At the r²SCAN+U+rVV10 level, FeGeF₇ (C222₁) shows a volume per atom of 11.3 Å³/atom.